First-principles data

1. AgZnInTe3 in Cm, (010) surface, 4.5 Å film: DFT-r2SCAN electron affinity 3.58 eV
2. Ba4As2O in I4mm, (100) surface, 12.6 Å film: DFT-r2SCAN electron affinity 2.07 eV
3. MgSn$_{2}$As$_{2}$, (11$\bar{2}$0) slab, about 8 Å thick (on the ordered crystal's own axes), with Pb for the outermost Sn: DFT-HSE06 electron affinity 4.27 eV
4. VSe$_{2}$, 2D sheet: optPBE-vdW electron affinity 5.53 eV
5. ordered Sb$_{2}$Se$_{0.5}$Te$_{2.5}$ in No. 10, 2D sheet, 1 layer: DFT (LDA) electron affinity 4.40 eV
6. Ba$_{2}$MgF$_{6}$ in No. 139, (100)-oriented surface, 8.0 Å film: optPBE-vdW electron affinity 2.05 eV
7. CdHg$_{4}$ZnS$_{6}$ in No. 8, (010)-oriented surface, 6.1 Å film: DFT-HSE06 electron affinity 4.15 eV
8. AsP in No. 166, 2D sheet, 2 layers: PBEsol+D3 electron affinity 4.40 eV